Simulation summary

Task: estimate the transition-state theory on optB88-vdW//r2SCAN+rVV10 result for the reaction C3H9OSi* + H2O → C3H10OSi + OH* at a full inhibitor layer of (dimethylamino)trimethylsilane (bound by SiMe3(NMe2) + H* → SiC3H9* + C2H7N; 3.9 per nm²) on amorphous Ta2O5 with 4.7 OH per 100 Å² of surface (1.27 nm² surface unit cell, gas-phase pressure of 10 Pa) (remark: r2SCAN+rVV10 missed its lab check on layers' densities and losses; one patch of a glass that a learned potential made; the loss may only thin the layer; the slab has a lower form).
Answer: log10 of the net rate per site in s⁻¹, ignoring competing reactions (150 °C) -0.6, log10 of the net rate per site in s⁻¹, ignoring competing reactions (250 °C) 0.3, log10 of the net rate per site in s⁻¹, ignoring competing reactions (350 °C) 0.5 and log10 of the net rate per site in s⁻¹, ignoring competing reactions (450 °C) 0.7

Task: estimate the transition-state theory on rev-vdW-DF2//r2SCAN+rVV10 result for the reaction Hf(NEtMe)4 → C12H31HfN4* + H* (by C-H scission; Hf(NEtMe)4 = tetrakis(ethylmethylamido)hafnium) at a full inhibitor layer of butylphosphonic acid (bound by BuPO3H2 → PC4H10O3* + ½ H2; 5.4 per nm²) on bare Cu(111) (1.48 nm² cell, gas at 10 Pa) (remark: not checked against measurements; a surface atom is drawn up, over an unknown barrier; from a constrained structure, not a true saddle; the final products' energy is unknown; with estimated vibrations).
Answer: log10 of the net rate per site in s⁻¹, ignoring competing reactions (150 °C) -42.5, log10 of the net rate per site in s⁻¹, ignoring competing reactions (250 °C) -35.2 and log10 of the net rate per site in s⁻¹, ignoring competing reactions (350 °C) -30.2

Q: What does transition-state theory on r2SCAN+rVV10 give for the reaction SiMe2(nOct)(NMe2) → C12H28NSi* + H* (by C-H scission; SiMe2(nOct)(NMe2) = (dimethylamino)dimethyl(octyl)silane) on clean (0001) surface of ruthenium (1.57 nm² surface unit cell, gas-phase pressure of 10 Pa) (remark: this method missed its lab check on sticking probabilities; assumes that the H is carried off; crowded by its periodic images)?
A: The log10 of the net rate per site in s⁻¹, ignoring competing reactions (150 °C) is 4.2, the log10 of the net rate per site in s⁻¹, ignoring competing reactions (250 °C) is 4.2, the log10 of the net rate per site in s⁻¹, ignoring competing reactions (350 °C) is 4.2 and the log10 of the net rate per site in s⁻¹, ignoring competing reactions (450 °C) is 4.1.

Task: estimate the transition-state theory on r2SCAN+rVV10 result for the reaction O-H* + butanal → O-(butanal·H)* on β-Si3N4(0001) with 6.0 OH and 6.0 NH per nm² (1.50 nm² cell, gas at 10 Pa) (remark: this method missed its lab check on sticking probabilities; an unconfirmed saddle; the product can fall back, so it assumes a further step that takes 1 s; the slab has a lower form; with estimated vibrations).
Answer: log10 of the net rate per site in s⁻¹, ignoring competing reactions (150 °C) -5.6, log10 of the net rate per site in s⁻¹, ignoring competing reactions (250 °C) -7.3, log10 of the net rate per site in s⁻¹, ignoring competing reactions (350 °C) -8.5 and log10 of the net rate per site in s⁻¹, ignoring competing reactions (450 °C) -9.3

Q: What does transition-state theory on HSE06-D3(BJ)//r2SCAN+rVV10 give for the reaction [C4H6O2]H* + RuO4 → [C4H6O2]ORuO2(OH)* at a full inhibitor layer of butanoic acid (bound by nPrCOOH + OH* → C4H7O2* + H2O; 3.4 per nm²) on amorphous SiO2 with 4.1 OH per 100 Å² of surface (1.45 nm² surface unit cell, gas-phase pressure of 10 Pa) (remark: not checked against measurements; its electronic state is in doubt; one patch of a glass that a learned potential made; the slab has a lower form; with estimated vibrations)?
A: The log10 of the net rate per site in s⁻¹, ignoring competing reactions (150 °C) is -4.8, the log10 of the net rate per site in s⁻¹, ignoring competing reactions (250 °C) is -3.7 and the log10 of the net rate per site in s⁻¹, ignoring competing reactions (350 °C) is -2.9.

Task: estimate the transition-state theory on ωB97M-V//r2SCAN+rVV10 result for the reaction C4H12NOSi* + H2O → C4H13NOSi + OH* at a full inhibitor layer of bis(dimethylamino)dimethylsilane (bound by SiMe2(NMe2)2 + H* → SiC4H12N* + C2H7N; 1.7 per nm²) on amorphous HfO2 with 6.7 OH per nm² (1.19 nm² cell, gas at 10 Pa) (remark: r2SCAN+rVV10 missed its lab check on layers' densities and losses; one patch of a glass that a learned potential made).
Answer: log10 of the net rate per site in s⁻¹, ignoring competing reactions (150 °C) -4.3, log10 of the net rate per site in s⁻¹, ignoring competing reactions (250 °C) -2.1, log10 of the net rate per site in s⁻¹, ignoring competing reactions (350 °C) -0.6 and log10 of the net rate per site in s⁻¹, ignoring competing reactions (450 °C) 0.3

Task: estimate the transition-state theory on ωB97M-V//r2SCAN+rVV10 result for the reaction Hacac → acac* + H* (by O-H scission; Hacac = acetylacetone (enol)) on amorphous MoO3 with 4.1 OH per nm² (a model of molybdenum's native oxide) (1.46 nm² cell, gas at 10 Pa) (remark: r2SCAN+rVV10 missed its lab check on sticking probabilities; a structure isn't fully relaxed; one patch of a glass that a learned potential made; the product can fall back, so it assumes a further step that takes 1 s; the product is barely a minimum; with estimated vibrations).
Answer: log10 of the net rate per site in s⁻¹, ignoring competing reactions (150 °C) -7.7, log10 of the net rate per site in s⁻¹, ignoring competing reactions (250 °C) -9.0, log10 of the net rate per site in s⁻¹, ignoring competing reactions (350 °C) -9.9 and log10 of the net rate per site in s⁻¹, ignoring competing reactions (450 °C) -10.5

Q: What does transition-state theory on optB88-vdW//r2SCAN+rVV10 give for the reaction [C2H6N]* + HfI4 → I* + [C2H6N]HfI3 at a full inhibitor layer of bis(dimethylamino)dimethylsilane (bound by SiMe2(NMe2)2 → SiC4H12N* + C2H6N*; 1.3 per nm²) on bare W(110) (1.48 nm² cell, gas at 10 Pa) (remark: not checked against measurements; an unconfirmed saddle; with estimated vibrations)?
A: The log10 of the net rate per site in s⁻¹, ignoring competing reactions (150 °C) is -3.8, the log10 of the net rate per site in s⁻¹, ignoring competing reactions (250 °C) is -3.3 and the log10 of the net rate per site in s⁻¹, ignoring competing reactions (350 °C) is -3.0.

Q: What does transition-state theory on HSE06-D3(BJ)//r2SCAN+rVV10 give for the reaction [C2H5S]* + MoCl5 → Cl* + [C2H5S]MoCl4 at a full inhibitor layer of ethanethiol (bound by EtSH + OH* → C2H5S* + H2O; 4.5 per nm²) on amorphous Al2O3 with 7.2 OH per 100 Å² of surface (1.11 nm² surface unit cell, gas-phase pressure of 10 Pa) (remark: not checked against measurements; from a constrained structure, not a true saddle; one patch of a glass that a learned potential made; the slab has a lower form; with estimated vibrations)?
A: The log10 of the net rate per site in s⁻¹, ignoring competing reactions (250 °C) is 4.1, the log10 of the net rate per site in s⁻¹, ignoring competing reactions (400 °C) is 3.7 and the log10 of the net rate per site in s⁻¹, ignoring competing reactions (550 °C) is 2.7.

Q: What does transition-state theory on rev-vdW-DF2//r2SCAN+rVV10 give for the reaction MoCl5 → MoCl4* + Cl* at a full inhibitor layer of benzotriazole (bound by benzotriazole → C6H4N3* + ½ H2; 5.0 per nm²), less one molecule per cell, on pristine (100) surface of TiN (1.78 nm² surface unit cell, gas-phase pressure of 10 Pa) (remark: not checked against measurements; from a constrained structure, not a true saddle; its electronic state is in doubt; the adsorbed precursor is ionized, so this holds only at about one per cell; the product can fall back, so it assumes a further step that takes 1 s; the rate leaves out the wait in a deeper state, so may be far too fast; the top may be a constrained point on the way into the layer; with estimated vibrations)?
A: The log10 of the net rate per site in s⁻¹, ignoring competing reactions (250 °C) is -9.7, the log10 of the net rate per site in s⁻¹, ignoring competing reactions (400 °C) is -10.2 and the log10 of the net rate per site in s⁻¹, ignoring competing reactions (550 °C) is -11.1.

Q: What does transition-state theory on r2SCAN+rVV10 give for the reaction Mo(CO)6 → Mo(CO)5* + CO* at a full inhibitor layer of 2,2,6,6-tetramethyl-3,5-heptanedione (enol) (bound by Hthd → C11H19O2* + ½ H2; 1.3 per nm²) on clean (110) surface of molybdenum (1.54 nm² surface unit cell, gas-phase pressure of 10 Pa) (remark: not checked against measurements; from a constrained structure, not a true saddle; the rate leaves out the wait in a deeper state, so may be far too fast; the top may be a constrained point on the way into the layer; with estimated vibrations)?
A: The log10 of the net rate per site in s⁻¹, ignoring competing reactions (150 °C) is 3.3, the log10 of the net rate per site in s⁻¹, ignoring competing reactions (250 °C) is 2.3 and the log10 of the net rate per site in s⁻¹, ignoring competing reactions (350 °C) is 1.7.

Task: estimate the transition-state theory on rev-vdW-DF2//r2SCAN+rVV10 result for the reaction butanal → C4H7O* + H* (by C-H scission) on bare C54 TiSi2(001) surface (1.57 nm² surface unit cell, gas-phase pressure of 10 Pa) (remark: this method missed its lab check on sticking probabilities; assumes that the H is carried off; other bonds change too; the adsorbed molecule has a nearly broken bond; the slab has a lower form).
Answer: log10 of the net rate per site in s⁻¹, ignoring competing reactions (150 °C) 4.4, log10 of the net rate per site in s⁻¹, ignoring competing reactions (250 °C) 4.4, log10 of the net rate per site in s⁻¹, ignoring competing reactions (350 °C) 4.4 and log10 of the net rate per site in s⁻¹, ignoring competing reactions (450 °C) 4.4

Q: What does transition-state theory on r2SCAN+rVV10 give for the reaction Ru(tmm)(CO)3 → Ru(tmm)(CO)2* + CO (Ru(tmm)(CO)3 = tricarbonyl(trimethylenemethane)ruthenium) at a full inhibitor layer of butanethiol (bound by BuSH + OH* → C4H9S* + H2O; 5.6 per nm²), less one molecule per cell, on Cu2O(100) slab with 5.6 bridge-bonded OH per nm² (native Cu oxide model) (1.43 nm² surface unit cell, gas-phase pressure of 10 Pa) (remark: not checked against measurements; from a constrained structure, not a true saddle; the final products' energy is unknown; with estimated vibrations)?
A: The log10 of the net rate per site in s⁻¹, ignoring competing reactions (150 °C) is -40.5, the log10 of the net rate per site in s⁻¹, ignoring competing reactions (250 °C) is -33.0 and the log10 of the net rate per site in s⁻¹, ignoring competing reactions (350 °C) is -27.9.

Q: What does transition-state theory on r2SCAN+rVV10 give for the reaction MoCl5 → MoCl4* + Cl* at a full inhibitor layer of aniline (bound by aniline → C6H6N* + ½ H2; 3.4 per nm²), less one molecule per cell, on bare WC(0001), ending in W (0.88 nm² surface unit cell, gas-phase pressure of 10 Pa) (remark: not checked against measurements; from a constrained structure, not a true saddle; the product can fall back, so it assumes a further step that takes 1 s; the true top may be higher; with estimated vibrations)?
A: The log10 of the net rate per site in s⁻¹, ignoring competing reactions (250 °C) is -2.8, the log10 of the net rate per site in s⁻¹, ignoring competing reactions (400 °C) is -2.2 and the log10 of the net rate per site in s⁻¹, ignoring competing reactions (550 °C) is -1.8.

Task: estimate the transition-state theory on rev-vdW-DF2//r2SCAN+rVV10 result for the reaction O-H* + Hf(NMe2)4 → O-Hf(NMe2)3* + HNMe2 (Hf(NMe2)4 = tetrakis(dimethylamido)hafnium) at a full inhibitor layer of trimethoxy(propyl)silane (bound by Si(nPr)(OMe)3 + H* → SiC5H13O2* + CH4O; 2.0 per nm²), less one molecule per cell, on amorphous TiO2 with 4.1 OH per 100 Å² of surface (1.46 nm² surface unit cell, gas-phase pressure of 10 Pa) (remark: not checked against measurements; from a constrained structure, not a true saddle; one patch of a glass that a learned potential made; with estimated vibrations).
Answer: log10 of the net rate per site in s⁻¹, ignoring competing reactions (150 °C) 1.2, log10 of the net rate per site in s⁻¹, ignoring competing reactions (250 °C) -0.2 and log10 of the net rate per site in s⁻¹, ignoring competing reactions (350 °C) -1.1

Task: estimate the transition-state theory on optB88-vdW//r2SCAN+rVV10 result for the reaction Ru(tmm)(CO)3 → Ru(tmm)(CO)2* + CO* (Ru(tmm)(CO)3 = tricarbonyl(trimethylenemethane)ruthenium) at a full inhibitor layer of butanethiol (bound by BuSH → C4H9S* + ½ H2; 5.4 per nm²), less one molecule per cell, on bare Pt(111) (1.67 nm² cell, gas at 10 Pa) (remark: not checked against measurements; a higher saddle may lie on the way; from a constrained structure, not a true saddle; the product can fall back, so it assumes a further step that takes 1 s; with estimated vibrations).
Answer: log10 of the net rate per site in s⁻¹, ignoring competing reactions (150 °C) -9.7, log10 of the net rate per site in s⁻¹, ignoring competing reactions (250 °C) -10.5 and log10 of the net rate per site in s⁻¹, ignoring competing reactions (350 °C) -10.9